Simulation summary

## short-circuited TiN(111)/Hf0.5Zr0.5O2(001)/TiN(111) capacitor with a polar Pca2_1 film and Ti-terminated electrodes, 8 cation planes thick, ordered alloy, rock-salt TiN strained to fit the film, abrupt single-domain model, polarization counted from cubic fluorite, with 1/6 O added for each outermost cation at its top interface, polarized away from the top interface, planes counted from the interface that the polarization points away from
r²SCAN+rVV10 results
remark: not checked against measurements; the film became distorted at an interface
cation–anion polar displacement along the film normal in cation plane 2: 0.26 Å
cation–anion polar displacement along the film normal in cation plane 3: 0.27 Å
cation–anion polar displacement along the film normal in cation plane 4: 0.27 Å
cation–anion polar displacement along the film normal in cation plane 5: 0.27 Å
cation–anion polar displacement along the film normal in cation plane 6: 0.27 Å
cation–anion polar displacement along the film normal in cation plane 7: 0.18 Å

## (001)-oriented polar orthorhombic Hf0.5Zr0.5O2 (space group Pca2_1) between short-circuited (110)-oriented molybdenum electrodes, 8 cation planes thick, ordered alloy, bcc Mo strained to fit the film, abrupt single-domain model, polarization counted from cubic fluorite, with 1/2 O added and 1/2 H added for each outermost cation at its top interface, polarized toward the top interface, planes counted from the interface that the polarization points away from
r²SCAN+rVV10 results
remark: not checked against measurements
cation–anion polar displacement along the film normal in cation plane 2: 0.27 Å
cation–anion polar displacement along the film normal in cation plane 3: 0.28 Å
cation–anion polar displacement along the film normal in cation plane 4: 0.29 Å
cation–anion polar displacement along the film normal in cation plane 5: 0.29 Å
cation–anion polar displacement along the film normal in cation plane 6: 0.29 Å
cation–anion polar displacement along the film normal in cation plane 7: 0.29 Å

## (001)-oriented polar orthorhombic Hf0.5Zr0.5O2 (space group Pca2_1) between short-circuited (110)-oriented tungsten electrodes, 8 cation planes thick, ordered alloy, bcc W strained to fit the film, abrupt single-domain model, polarization counted from cubic fluorite, polarized from bottom to top, with one O moved from the film's outermost layer into the electrode at the bottom interface, one per 79 Å², neutral cell, planes counted from the interface that the polarization points away from
r²SCAN+rVV10 results
remark: not checked against measurements; the moved atom left the layer that it was put in
cation–anion polar displacement along the film normal in cation plane 2: 0.29 Å
cation–anion polar displacement along the film normal in cation plane 3: 0.30 Å
cation–anion polar displacement along the film normal in cation plane 4: 0.31 Å
cation–anion polar displacement along the film normal in cation plane 5: 0.31 Å
cation–anion polar displacement along the film normal in cation plane 6: 0.31 Å
cation–anion polar displacement along the film normal in cation plane 7: 0.32 Å